Calculated properties

- wurtzite GaN [P63mc], vacancy of N, charge 0, spin 1/2, about Cs symmetry, nucleus: Ga with 4 N at 1.94 to 1.95 Å, 3.2 Å from the atom with the most spin: PBEsol on HSE06 geometries (remark: the isotropic part lacks core polarization) ⁶⁹Ga isotropic hyperfine coupling 76.2 MHz, axial hyperfine coupling constant b of ⁶⁹Ga (with A∥ = a + 2b) 4.17 MHz